DFT results

C6 Si5 Ti1 (P3m1)
functional: GGA-PBEsol
lowest zone-centre optic mode frequency (negative when imaginary): 77.39 cm-1

Al1 N7 Sc6 (Immm), under biaxial strain of -1.6% in the (001) plane
functional: GGA-PBEsol
lowest zone-centre optic mode frequency (negative when imaginary): 150.0 cm-1

Al5InAs6 (P-31m), -1% uniaxial strain along [1-100]
functional: GGA-PBEsol
lowest zone-centre optic mode frequency (negative when imaginary): 60.01 cm-1

Cu1 Nb1 O3 (C2/m), under biaxial strain of +0.8% in the (001) plane
functional: r²SCAN
lowest zone-centre optic mode frequency (negative when imaginary): 36.34 cm-1

Co2 Nb1 Ru1 (P4/mmm), sheared by +3% between the [001] and [110] axes
functional: GGA-PBEsol
lowest zone-centre optic mode frequency (negative when imaginary): 160.2 cm-1

B2 Rh3 Y1 (P6/mmm)
functional: r²SCAN
lowest zone-centre optic mode frequency (negative when imaginary): 96.97 cm-1
300 K lattice-scattering resistivity in the basal plane: 78.65 uOhm cm
c-axis electron-phonon resistivity at 300 K: 13.99 uOhm cm
λ: 0.730
mean free path le of conduction electrons at 300 K: 4.926 nm

Y3InN (Pm-3m), +0.75% biaxial strain in the (001) plane
functional: PET-OMat-S (machine-learned potential)
lowest zone-centre optic mode frequency (negative when imaginary): 106.7 cm-1

Ge1 I1 Na1 O6 (P312), under biaxial strain of -3% in the (0001) plane
functional: HSE06
lowest zone-centre optic mode frequency (negative when imaginary): 152.2 cm-1

Bi1 Ir2 Sb1 Ti2 (P-4m2)
functional: PET-OMAD-S (machine-learned potential)
lowest zone-centre optic mode frequency (negative when imaginary): 68.28 cm-1

MgCuP (F-43m)
functional: GGA-PBEsol
lowest zone-centre optic mode frequency (negative when imaginary): 132.2 cm-1
Δn (ne − no): 0.000

F6 Hf1 Ta1 (Fm-3m), cell parameters taken from HfVF6
functional: SevenNet-l3i5 (machine-learned potential)
lowest zone-centre optic mode frequency (negative when imaginary): -69.28 cm-1

Ba1 Ir1 O6 Pd1 (P312), under biaxial strain of -2.4% in the (0001) plane
functional: MACE-MPA-0 (machine-learned potential)
lowest zone-centre optic mode frequency (negative when imaginary): 82.94 cm-1

La2PtAu (R3m)
functional: GGA-PBEsol
lowest zone-centre optic mode frequency (negative when imaginary): 68.80 cm-1
300 K lattice-scattering resistivity in the basal plane: 31.10 uOhm cm
c-axis electron-phonon resistivity at 300 K: 39.07 uOhm cm
λ: 0.288
mean free path le of conduction electrons at 300 K: 7.542 nm

As4 Cu1 Zr2 (P-4m2)
functional: r²SCAN
lowest zone-centre optic mode frequency (negative when imaginary): 81.06 cm-1

Pb3 Se4 (Pbam)
functional: r²SCAN
lowest zone-centre optic mode frequency (negative when imaginary): 17.67 cm-1

L10 FePt (P4/mmm)
functional: EAM (force field)
lowest zone-centre optic mode frequency (negative when imaginary): 160.7 cm-1